CoMn2O6 (C2/m), ultrathin sheet, 2L
functional: HSE06+D3(BJ)
remark: not the ground state
electron affinity χ: 6.74 eV

ZrHf2S2Se4 (C2/m), ultrathin sheet, 2L
functional: r2SCAN+D3(BJ)
valence band maximum below the vacuum level: 6.07 eV

Ag5Ni3 (Cmmm)
functional: PBEsol
Poisson's ratio from the Hill-averaged bulk and shear moduli: 0.365
polycrystalline longitudinal sound velocity: 4.420 km/s
v_t (polycrystal): 2.037 km/s
Debye temperature (elastic): 281.6 K

Rh2Ta(001) surface (Pnma), 8.2 Å thick
functional: r2SCAN+SOC
near-Fermi-level density of states (DOS, window half-width ≈ 0.2 eV): 0.543 states/eV per atom

rutile chromium dioxide(100) surface, 4.4 Å thick
functional: vdW-DF-cx
magnetic moment per atom: 0.67 μB per atom

TaMo6 (I4/mmm), (100) surface, 4.7 Å film
functional: HISS
near-Fermi-level density of states (DOS, window half-width ≈ 0.2 eV): 0.651 states/eV per atom

GaNiSc2, (110)-oriented slab, ca. 9 Å thick, in the ordered crystal's own setting, outermost Ni sites occupied by Cu
functional: HISS
calculated band gap: 0.00 eV

Re4Al11 (P-1)
functional: HSE06
near-Fermi-level density of states (DOS, window half-width ≈ 0.4 eV): 0.164 states/eV per atom

Nb3Hf2C5 (C2/m), W-on-Nb substitution (WNb) (site 2 of 2), 1 of 9 replaced
functional: HSE06
energy of substitution: 1.74 eV

ordered Zr0.25Ti0.75Si0.875Ge0.125 (Cm), neutral antisite Zr on the Ti sublattice (ZrTi) (site 3 of 5), 32 atoms per supercell
functional: r²SCAN
near-Fermi-level density of states (DOS, window half-width ≈ 0.4 eV): 0.356 states/eV per atom

TlHg2WF6 (Immm)
functional: r²SCAN
heat of formation: -2.00 eV per atom

L12 PtNi3 (Pm-3m), Al substituting for Pt, 1 in 8
functional: PBEsol
energy of substitution: -1.31 eV

MnWVTi(110) surface (F-43m), 6.4 Å thick
functional: PBEsol
electron work function: 4.73 eV

Ga2GeTe(110) surface (I-42d), 12.6 Å thick
functional: PBEsol
valence band maximum below the vacuum level: 4.58 eV

aluminum arsenide (AlAs), Ni-on-Al substitution (NiAl), 1 of 16 replaced
functional: r²SCAN
unit-cell edge length a: 5.664 Å
average distance from the impurity site to the 4 nearest atoms: 2.374 Å
relative change in volume per atom: -0.746 %

Zr3Rh2PdAl3 (P-62m), (10-10) surface, 18.5 Å film
functional: HSE06
electron work function: 3.81 eV

Y2Ni4CuAs3 (P-4m2)
functional: r²SCAN
near-Fermi-level density of states (DOS, window half-width ≈ 0.4 eV): 0.540 states/eV per atom

ordered W0.5Mo0.5STe (Pm), ultrathin sheet, 3L
functional: rVV10
remark: doubtful: the gap is so narrow that the bands may be crossed or inverted
calculated band gap: 0.02 eV

SrPt2InSb (P21/m), (100) surface, 9.4 Å film
functional: r²SCAN
mean distance to the closest neighbouring atom: 2.743 Å
slab thickness between the outermost nuclei: 8.085 Å
minimum interatomic distance: 2.638 Å

NpAsS (P4/nmm), neutral H interstitial (H_{i}), 24 atoms per supercell
functional: v2-sregTM
near-Fermi-level density of states (DOS, window half-width ≈ 0.4 eV): 0.804 states/eV per atom
electron spin polarization in an energy window around E_F: 70.04 %
total spin moment m_s of the cell: 27.9 μ_B
largest local magnetic moment (spin contribution): 3.521 μ_B

thallium oxychloride (TlOCl), Br-on-Cl substitution (BrCl) in a sheet, 1 of 8 replaced
functional: HSE06
remark: doubtful
valence band maximum below the vacuum level: 8.29 eV

AlGa5N6 (Pm), neutral vacancy on the Ga sublattice (VGa) (site 1 of 5), 24 atoms per supercell
functional: r²SCAN
total spin moment m_s of the cell: 3 μ_B
largest local magnetic moment (spin contribution): 0.638 μ_B

CrTl2F6 (P-3m1)
functional: PBEsol
heat of formation: -2.22 eV per atom

ordered AlP0.2As0.2Sb0.6 (R3m), neutral vacancy on the Al sublattice (VAl) (next to 4 Sb), 40-atom supercell, elemental reference states
functional: HSE06
remark: doubtful: it includes the strain energy of another functional's geometry
defect formation enthalpy ΔH_f: 3.13 eV

CrB-type AlHf(110) surface, 9.3 Å thick
functional: PET-OMat-S (machine-learned potential)
specific surface energy: 1.94 J m-2

Pb5S4Se (I4/m)
functional: PET-MAD-S 1.6 (machine-learned potential)
V/N: 27.3 Å³/atom

YRh2B2C (I4/mmm), (100) surface, 9.4 Å film
functional: LDA
electron work function: 4.57 eV

ordered Ba0.5Ca0.5As(11-20) surface (P-6m2), 9.4 Å thick
functional: HISS+SOC
remark: doubtful: it includes the strain energy of another functional's geometry
specific surface energy: 0.80 J m-2

GaIn2P2As (I-4m2), neutral Li interstitial (Li_{i}), 30 atoms per supercell
functional: r²SCAN
maximum displacement of a host atom from its unrelaxed position: 0.112 Å

Nb11Mo (Cmmm)
functional: PET-OMAD-S (machine-learned potential)
lowest optical-branch frequency at the BZ center (negative for an imaginary mode): 107.1 cm-1

Ga9Cu2Y3 (C2/m)
functional: HSE06
near-Fermi-level density of states (DOS, window half-width ≈ 0.4 eV): 0.294 states/eV per atom

Ba2CN2Br2 (C2/m)
functional: PBEsol
effective mass of electrons: 0.42 m_e